Within PET-OMAD-S (machine-learned potential), YPd2Al3 (P6/mmm, #191) is found to have a volume of 17.2 Å3/atom. Within r2SCAN meta-GGA, TiSiC2 (P-4m2, #115) (at 15 GPa) is found to have a volume of 11.0 Å3/atom. Sr2CdBiSb (Cmc2_1, #36) was studied in HSE06 hybrid DFT, where its volume equals 34.7 Å3/atom. LiCu3TiS4 (P-43m, #215) was studied in r2SCAN meta-GGA, where its volume equals 18.2 Å3/atom. Within r2SCAN meta-GGA, Hg4Te3S (P-43m) is found to have a volume of 33.1 Å3/atom. Ta3Nb3Pt2 (Pmm2, #25) was studied in DFT-LDA, where its volume equals 16.7 Å3/atom. arsenic trifluoride (AsF3) (Ama2, #40) was studied in DFT-LDA, where its volume equals 14.2 Å3/atom. Within HSE06 hybrid DFT, LiZnAsO4 (I-4) is found to have a volume of 13.1 Å3/atom.